linear response in LDA predicts that Zr2TiN3 (space group Immm) has a max. Stoner factor of 0.59. linear response in LDA gives rhombohedral Sc3AsTe2 (space group No. 166) a max. Stoner factor of 0.50. linear response in LDA gives orthorhombic Co2Sc3Ge3 (space group No. 63) a max. Stoner factor of 0.85. linear response in LDA gives C14 Laves phase Ru2Tm a max. Stoner factor of 0.58.